DFT results

[Pt(OH)2(H2O)2] = [Pt(OH)3(H2O)]⁻ + H⁺ in aqueous solution by PBE0-D3(BJ)/SMD//B3LYP-D4 with no outer waters and a literature proton hydration energy (remark: the same calculation in ωB97M-V/SMD missed its lab check; the method's mean absolute error on like measurements is 4.1 log units) => −log₁₀ Ka (T = 25 °C) 10.1
solution equilibrium C7H6N2 ⇄ C7H5N2⁻ + H⁺ (solvent: water), ligand, in any protonation state: benzimidazole by r2SCAN-D4/SMD//B3LYP-D4 with 12 explicit outer waters (remark: the method's mean absolute error on like measurements is 2.0 log units) => −log₁₀ Ka (T = 25 °C) 10.8